K3Mg2F7 (I4/mmm, no. 139) was studied in MS0, where its calculated minimum direct band gap equals 7.807 eV. Within HISS, Mg2Y2Cu2As3P (Cm, no. 8) is found to have a calculated minimum direct band gap of 1.077 eV.